Calculated properties

Q: What does B2GP-PLYP-D3(BJ)//ωB97X-D3(BJ) give for the gas-phase dissociative ionization e⁻ + Ru(acac)2(CO) → Ru(acac)(CO) + acac⁺ (rearranged) + 2 e⁻ (acac: acetylacetonato) (remark: not checked against measurements)?
A: The thermochemical threshold at 0 K is 12.29 eV.

Q: What does hybrid DFT (HSE06) give for the vacancy–H complex (v$_{\mathrm{Sr}}$–H$_{\mathrm{i}}$) in antiferrodistortive SrTiO$_3$ (charge 0, spin 1/2, about C1 symmetry, nucleus: O with 2 Ti at 1.88 to 2.09 Å and 2 Sr at 2.67 to 2.68 Å, 2.66 Å from the atom with the most spin) (remark: this charge is never the stable one; some of the distortion may be the host's own)?
A: The p contribution to the site's PAW-sphere spin magnetisation is 0.064 electrons.

Task: estimate the r2SCAN + Boltzmann transport with a constant mean free path result for hexagonal LuNi$_4$B (#191) (structure optimized with r2SCAN) (remark: this method missed its lab check; a component's sign depends on the scattering that is assumed; the bands' parts of the mean Hall coefficient nearly cancel, so unequal scattering could change even its sign; so anisotropic that a polycrystal's value can lie far from the mean).
Answer: weak-field ordinary Hall coefficient at 295 K with the magnetic field along the a axis -0.370 ×10⁻¹⁰ m³/C, low-field ordinary Hall coefficient R$_H$ at 295 K for B ∥ c 1.25 ×10⁻¹⁰ m³/C and orientation-averaged normal Hall coefficient at 295 K (low field, negative for n-type conduction) 0.170 ×10⁻¹⁰ m³/C

Task: estimate the a collision-limit estimate on CCSD(T)//PBE0-D3(BJ) result for the gas-phase reaction NbF4(NEtMe) → NbF4 + NEtMe (remark: not checked against measurements).
Answer: log10 of the upper limit to the high-pressure-limit rate constant (s⁻¹) at 200 °C -14.7, log10 of the upper limit to the high-pressure-limit rate constant (s⁻¹) at 300 °C -8.7 and log10 of the upper limit to the high-pressure-limit rate constant (s⁻¹) at 400 °C -4.5

Task: estimate the r2SCAN+rVV10 result for aniline adsorbed on (101)-oriented α-cristobalite SiO$_2$ capped with 4.9 OCH$_3$ per nm² of surface (cell footprint 1.63 nm²).
Answer: change in the surface-normal dipole moment per cell on adsorption, positive if its positive end is on the vacuum side -0.44 e Å, zero-point correction to the adsorption energy, ΔE$_{ZPE}$ 0.03 eV and ΔS$_{ads}$ (harmonic, 250 °C, 1 bar) -167 J/(mol K)

Task: estimate the binary-encounter-Bethe (BEB) theory on Hartree-Fock orbitals with an ωB97M-V threshold result for gaseous Si(SH)3 (name: tris(sulfanyl)silicon) (remark: not checked against measurements).
Answer: maximum total electron-impact ionization cross section 15.0 Å² and electron ionization (EI) cross-section peak energy 60 eV

Task: estimate the r2SCAN+rVV10//rev-vdW-DF2 result for the decomposition of adsorbed Ru(acac)(CO)$_2$ to adsorbed Ru(CO)$_2$ and adsorbed acetylacetonate on the (10$\bar{1}$1) surface of ruthenium (acac: acetylacetonate) (remark: the same calculation in rev-vdW-DF2 missed its lab check).
Answer: forward activation barrier from the adsorbed reactant 1.29 eV

Q: What does harmonic transition-state theory on rev-vdW-DF2 give for the reaction SiClCH2CHCH2* → SiCH2CHCH2* + Cl* on Si-terminated CoSi2(111) (remark: this method missed its lab check on barriers; the saddle has no imaginary mode on a rigid slab)?
A: The lg(k$_{fwd}$/s⁻¹) at 200 °C is 3.4, the lg(k$_{fwd}$/s⁻¹) at 300 °C is 5.2, the lg(k$_{fwd}$/s⁻¹) at 400 °C is 6.4 and the log₁₀(k_−1/s⁻¹), reverse step, per site with θ = 1 for each reacting adsorbate, T = 300 °C is 5.7.

Q: What does r2SCAN+rVV10//rev-vdW-DF2 give for the reaction SiHBr2* → SiHBr* + Br* on Si-terminated TiSi(210) (axes b < c < a) (remark: the same calculation in rev-vdW-DF2 missed its lab check)?
A: The forward activation barrier from the adsorbed reactant is 0.13 eV.

Q: What does scalar-relativistic r2SCAN give for a two-atom system of uncharged He and Pb in free space (most stable electronic state found, plus sign indicates excess positive charge on the Pb side)?
A: The dipole at 1.4 Å internuclear separation is -1.52 D, the dipole at 1.5 Å internuclear separation is -1.31 D, the dipole at 1.6 Å internuclear separation is -1.13 D, the dipole at 1.8 Å internuclear separation is -0.82 D, the dipole at 2 Å internuclear separation is -0.58 D and the dipole at 2.2 Å internuclear separation is -0.40 D.

Q: What does PBEsol ΔSCF on r2SCAN+rVV10 geometries give for a surface Ru atom (bonded to 6 Al and 4 Ru, and to C of the adsorbate; 0.1 Å above the adsorbate-free surface's top heavy atom; one of 2 alike) beside reacted Cr(CO)6 (split into C5CrO5 (on Al and Ru) and CO (on Al and Ru)) on bare RuAl(110) (coverage 1.00 per nm²) (remark: its lab check passed, but had no case like this; other products may be lower)?
A: The ΔE$_B$(Ru 3d5/2) relative to the substrate line is 0.04 eV.

Q: What does DD-r2SCAN give for a substitutional Rh impurity in diamond-cubic Ge (#227) (μ$_{tot}$(q = 0) = 1 μB, μ$_{tot}$(q = -1) = 0 μB) (remark: such values missed their lab check)?
A: The luminescence band width at 0 K for capture of a hole by the defect with charge -1 is 0.09 eV.

Task: estimate the LDA on r2SCAN+rVV10 geometries result for the 180° domain wall on (31-40) in wurtzite CuI (an IDB* with a kink every 3½ cells, whose step moves those kinks, at +3% biaxial strain across the polar axis) (remark: not checked against measurements).
Answer: areal energy density of the domain wall 54 mJ/m² and DW migration barrier (whole wall, one step) 35.4 mJ/m²

Task: estimate the r2SCAN+rVV10 result for adsorbed CO$_2$ on β-Si$_3$N$_4$(0001) with surface densities of 6.0 nm⁻² NH$_2$ and 6.0 nm⁻² NH (not dissociated, surface concentration 0.67E14 cm-2).
Answer: slab deformation energy 0.02 eV, adsorbate contribution to the deformation energy 0.00 eV, adsorbate-surface interaction energy E$_{int}$ at the adsorbed geometry -0.31 eV, non-local van der Waals contribution to the adsorption energy -0.14 eV, adsorption ΔZPE 0.02 eV and ω$_{max}$ of the adsorbate (harmonic) 2402 cm-1

Task: estimate the ωB97M-V//ωB97X-D3(BJ) result for the gas-phase dissociation MoI⁺ → Mo⁺ + I (remark: not checked against measurements; includes a large, rough spin-orbit shift).
Answer: ΔE of dissociation at 0 K 1.64 eV

Task: estimate the PBEsol (partly with r2SCAN force constants) + T-matrix and Boltzmann transport result for a substitutional Mg impurity at the Ga site in monoclinic Ga$_2$O$_3$ (defect of charge -1 on the octahedral gallium site, ignoring scattering by free electrons and holes, mean over crystal directions) (remark: the same calculation in r2SCAN missed its lab check on dopants that give free carriers; the defect's scattering is probably a little low).
Answer: defect density required to reduce the lattice thermal conductivity by 10% at room temperature 2.7e+20 cm^-3

Task: estimate the r2SCAN ΔSCF on r2SCAN+rVV10 geometries result for a C atom (in CH2O2; bonded to H and 2 O, and to Si of the surface) of reacted HCOOH (inserted into a surface Si-Si bond) on OH/H-terminated Si(100)-(2×1) (one of each per dimer, all OH on the same side of the dimer row) (adsorbed at a surface density of 0.85 × 10¹⁴ per cm²) (remark: not checked against measurements; other products may be lower).
Answer: C 1s binding energy shift vs. gaseous HCOOH (reference C bonded to H and 2 O) -4.11 eV, initial-state part of the C 1s shift (relative to C bonded to H and 2 O in gaseous HCOOH) -0.86 eV and final-state (screening) part of the C 1s shift (relative to C bonded to H and 2 O in gaseous HCOOH) -3.25 eV

Task: estimate the DFT (r2SCAN) result for Ti solute at a Σ17 [001](410) symmetric tilt GB in fcc Cu (1 solute atom per 0.79 nm²) (remark: not checked against measurements).
Answer: free-surface segregation energy, ΔE$_{seg}$^FS, relative to substitutional solute in bulk Cu, with the solute where cleavage leaves it (negative = segregation favored) 0.15 eV

Task: estimate the rev-vdW-DF2 result for MoOCl4 adsorbed on bare TiN(100) (coverage 0.86 per nm², intact) (remark: partly dissociated, with a bond stretched by over 18%).
Answer: d$_{min}$(O_ads-Ti_surf) 1.92 Å

Task: estimate the r2SCAN+rVV10 result for the band of the rock of NH3 bonded to Ga (mixed with the wag of NH2 bonded to Ga; the higher in wavenumber of 2 such; 3 modes per cell) on GaN(0001), with NH2 on three in four of the top Ga atoms and NH3 on the rest (1.0 nm² cell) (remark: the slab has an unscreened polarization field).
Answer: intensity-weighted centroid of the harmonic frequencies 933 cm-1 and harmonic frequency ω of the deuterated analog (D for H) 693 cm-1

Task: estimate the rev-vdW-DF2 on r2SCAN+rVV10 geometries result for the reaction Si-N + H2S → Si-SH + H-N of one molecule with one Si-N bond in hydrogenated amorphous silicon carbon nitride (SiCN:H) with 39 at.% H (model composition Si$_{36}$N$_{22}$C$_{28}$H$_{54}$) (for cleavage of one typical 1.81 Å bond between the Si under attack (bound to 1 H, 1 N, 2 C) and the departing N (bound to 3 Si, at 109° and 123° to that bond)) (remark: the same calculation in r2SCAN+rVV10 missed its lab check on reaction energies; the glass is a bond-switching model; includes a lasting rearrangement of the glass).
Answer: ΔE$_{rxn}$ (vs. free molecule + empty glass, negative = favourable) 0.33 eV

Q: What does PBE0-D3(BJ) give for the gas-phase reaction Cu(iPr-amd)2 + H2O → Cu(OH)(iPr-amd) + HiPr-amd (iPr-amd: N,N'-diisopropylacetamidinato) (remark: not checked against measurements)?
A: The ΔH(298 K) of reaction is 47.9 kJ mol⁻¹ and the entropy of reaction, ΔS$_{rxn}$ (T = 298 K, P = 1 bar) is 77 J/(mol K).

Task: estimate the rev-vdW-DF2 result for CH$_2$CO(a) → CH$_2$(a) + CO(a) on the molybdenum (110) surface (remark: not checked against measurements).
Answer: reaction energy for separately adsorbed reactants and products -0.02 eV

Task: estimate the DFT (r2SCAN) result for an O atom (bonded to 2 Ga and 1 Zn; 3.50 Å from the defect) at an O vacancy holding one H (charge +1; as H on metal; the missing O was bonded to 1 In and 3 Zn; nearest metals Zn at 1.8 Å, Zn at 2.0 Å, In at 2.2 Å, Zn at 2.6 Å and Ga at 3.3 Å) in InGaZnO$_4$ in the amorphous phase (remark: such values missed their lab check; a learned potential made the glass).
Answer: ¹⁷O quadrupole coupling constant (C_Q) 5.15 MHz and EFG asymmetry parameter η 0.07

Task: estimate the ωB97M-V//r2SCAN+rVV10 result for WCl$_6$ on hydroxylated monoclinic ZrO$_2$($\bar{1}$11) with 4.5 bridging OH per nm² (not dissociated, surface concentration 0.75E14 cm-2) (remark: not checked against measurements; at best metastable, as a reacted form is lower in r2SCAN+rVV10; a bond of the surface opens).
Answer: E$_{ads}$ (negative for stable adsorption) -2.01 eV

Q: What does DFT-PBEsol give for rutile TiO2 ((101) film at +0.5% biaxial strain, space group P1, the ideal rutile cell's axes) (remark: not checked against measurements; its symmetry isn't settled; undoped rutile TiO2 comes out much too soft)?
A: The mean Ti polar displacement ⟨u$_a$⟩ is 0.000 Å, the average polar displacement of Ti along b is 0.000 Å, the mean polar off-centring of titanium along the c axis is 0.000 Å and the ionic contribution to the polarization based on formal charges is 0.0 μC/cm².

Task: estimate the DFT (r2SCAN) result for Ni_Al–V_Al defect complex in orthorhombic Ni$_5$Al$_3$ (#65) (in the setting with a < b) (remark: this method missed its lab check on diffusion in compounds; a lower path may exist; a lower form of the defect may exist).
Answer: migration energy along a 2.07 eV, diffusion activation energy Q along the a axis, defect formation plus migration, stoichiometric composition at 300 °C 4.09 eV, migration energy E$_m$ (∥ b) 2.01 eV and E$_f$ + E$_m$ for diffusion along [010], stoichiometric crystal at 300 °C 4.04 eV

Task: estimate the B3LYP-D4/C-PCM with no outer waters result for [VCl$_2$(H$_2$O)$_4$] in water (octahedral quartet, three unpaired electrons).
Answer: r(V–Cl) 2.475 Å and V–OH₂ distance 2.182 Å

Task: estimate the DFT-PBEsol result for pseudomorphic Mo on monolayer WS2 (remark: the same calculation in r2SCAN+rVV10 missed its lab check on wetting).
Answer: incremental formation energy per atom of layer 1 vs. unstrained bulk metal (negative values indicate wetting) 2.64 eV, ΔE per atom for adding monolayer 2 from unstrained bulk metal -0.06 eV, ΔE per atom for adding monolayer 3 from unstrained bulk metal 0.62 eV, change in surface free energy from the first ML at 0 K, with the metal chemical potential set to the bulk metal 4.94 J m⁻² and binding energy per atom of the first monolayer relative to free atoms (positive = bound) 4.48 eV

Task: estimate the LAK ΔSCF on r2SCAN geometries result for the O atom (of those within 4 Å) whose 1s level changes most at an O vacancy holding one H (charge +1) in a-Ga-Zn-O (cation ratio Ga:Zn = 5:1) (remark: not checked against measurements; a learned potential made the glass; without the cell's charged background, about 0.2 eV higher per unit of positive charge; some sites include a lasting rearrangement of the glass).
Answer: mean O 1s core-level binding-energy shift over 6 sites (relative to the O mean in the defect-free film) 0.02 eV, O 1s core-level shift (CLS) from the mean O 1s BE of the defect-free film, minimum across 6 sites -0.81 eV and O 1s BE shift vs. the defect-free film's O mean (highest of 6 sites) 1.10 eV

Q: What does ωB97M-V//ωB97X-D3(BJ) give for the gas-phase reaction SnCl$_3$I⁻ → SnCl$_3$⁻ + I (remark: not checked against measurements)?
A: The ΔE of dissociation at 0 K is 0.86 eV.

Q: What does RPBE + transition-state theory with r2SCAN vibrations give for a Hf interstitial in orthorhombic HfSi (#62) (remark: the same calculation in r2SCAN missed its lab check on diffusion in compounds; its lowest form is Hf on Si's site plus Si interstitial; a lower path may exist)?
A: The log₁₀ of the defect's own diffusivity parallel to b (cm²/s, not multiplied by defect concentration) at 300 °C is -18.9.